Computed values

DFT (PBE) run on AlGa3P4 in P-43m, +2.4% biaxial strain in the (001) plane finished: volume = 21.7 Å³/atom
DFT (PBEsol) run on InYO3 in P3m1 finished: density = 6.540 g/cm³, mean distance to the nearest neighbour = 2.207 Å, lattice constant a = 3.549 Å, lattice constant c = 5.858 Å, mean distance from the In site to its 7 nearest neighbours = 2.320 Å
DFT-LDA run on Heusler Cu2CoSn finished: density of states within about 0.2 eV of the Fermi level = 0.842 states/eV per atom, mean Fermi velocity = 3.671 10⁵ m/s, spin polarisation near the Fermi level = -42.33 %, largest spin moment on one atom = 0.767 μB
r2SCAN meta-GGA run on Ba2TiPbO6 in Amm2, (001) in-plane biaxial strain of +3%, no out-of-plane cell relaxation finished: electron effective mass = 0.51 m_e